Simulation summary

Formula; Space group; Theory; Result
tetragonal Mg6Zn2GaN; P4/mmm, tetragonal; DFT (PBE); "ρ 2.873 g/cm^3; average nearest-neighbour interatomic distance 2.435 angstrom; unit cell dimension a 4.768 angstrom; length of lattice vector c 9.159 angstrom; average distance from the Ga site to its 6 nearest neighbors 2.440 angstrom"
tetragonal MgLa2TiO6; P4/mmm, tetragonal; DFT (r2SCAN); "ρ 6.180 g/cm^3; average nearest-neighbour interatomic distance 2.075 angstrom; unit cell dimension a 3.901 angstrom; length of lattice vector c 7.874 angstrom; average distance from the Ti site to its 6 nearest neighbors 1.937 angstrom"
Ta2TiSi6; C222; DFT (PBEsol); "ρ 7.539 g/cm^3; average nearest-neighbour interatomic distance 2.554 angstrom; unit cell dimension a 4.729 angstrom; b 8.220 angstrom; length of lattice vector c 6.554 angstrom; average distance from the Ti site to its 10 nearest neighbors 2.667 angstrom"
ZrSiC2; P3m1; DFT (PBEsol); "ρ 4.520 g/cm^3; average nearest-neighbour interatomic distance 1.980 angstrom; unit cell dimension a 3.316 angstrom; length of lattice vector c 11.06 angstrom; average distance from the Zr site to its 4 nearest neighbors 2.133 angstrom"